We ran DFT-PBEsol on Ru bulk self-diffusion (remark: the same calculation in r2SCAN missed its lab check) and found that its migration barrier of the Ru vacancy is 2.45 eV and its migration barrier of the Ru self-interstitial is 0.19 eV.